Calculated properties

compound & space group & theory & V/N [A^3/atom] \\
\hline
ZnHfN2 & P3m1 & DFT-r2SCAN & 12.1 \\
Li4Mg2Os2O9 & C2/m & DFT-r2SCAN & 9.8 \\